Simulation summary

| compound | space group | case | method | remark | result |
|---|---|---|---|---|---|
| hexagonal GeO₂ | - | phosphorus-hafnium pair (P_{Ge}–Hf_{Ge}), charge-state-specific ground-state geometry | DFT-r2SCAN | not checked against measurements | relaxation volume ΔV_rel of the +1 charge state, Fermi energy at the valence band edge 7.9 Å³; trace of the relaxation volume tensor for q = +1, EF at the CBM 14.6 Å³; change in formation energy per unit tensile biaxial strain in the (001) plane for charge state +1 with the Fermi level at the valence band maximum -26 meV/%; strain derivative of the defect formation energy for uniaxial stress along [100] (tensile strain positive), charge state +1, EF at the VBM, minimum over defect orientations -35 meV/%; strain coefficient of the formation energy (tension positive) for uniaxial loading along [100] with free lateral relaxation, most positive over orientations, charge +1, Fermi level at EV 38 meV/% |
| cubic BAs | F-43m | Si on B's site next to interstitial H, in its lowest form at each charge | DD-r2SCAN | not checked against measurements | defect relaxation volume for q = 0 16.1 Å³; formation energy sensitivity to equibiaxial tensile strain in the (001) plane for the defect with charge 0, ∂E_form/∂ε -223 meV/%; minimum ∂E_form/∂ε over orientations, uniaxial tension along [110] with lateral relaxation, charge state 0 -140 meV/%; rate of change of the formation energy with uniaxial-stress tensile strain along [110], q = 0, highest value over orientations -80 meV/% |